Computed values

Q: What does PBEsol give for HfO₄W [Pc] (+6.75% shear strain between [001] and [010]) (remark: doubtful: the average over energy may be far from the value at the Fermi level itself, and can even change the other way)?
A: The density of states within about 0.4 eV of the Fermi level is 0.342 states/eV per atom.